Computed values

Within transition-state theory on rev-vdW-DF2//r²SCAN+rVV10 (no better than guessing on published processes), the initial uptake of SiCl4 with no inhibitor on bare Si(100), with buckled dimers (p(2×2)) versus amorphous Si2N2O with 1.7 NH2, 3.4 OH and 3.4 NH per nm² (at 10 Pa precursor) (remark: this method missed its lab check on sticking probabilities; first steps on ideal surfaces, not a film's selectivity; one patch of a glass that a learned potential made; the slab has a lower form; this approach missed its lab check on selectivity; uptake on bare Si may be too low) is found to have a log10 of the uptake rate on bare Si over that on Si2N2O (400 °C) of 2.9 and a log10 of the uptake rate on bare Si over that on Si2N2O (500 °C) of 2.5.